DFT results

ordered Hg₀.₂₅Zn₀.₇₅Se(112̄0) surface (P3m1), 4.1 Å film / r²SCAN / specific surface energy: 0.2 J m-2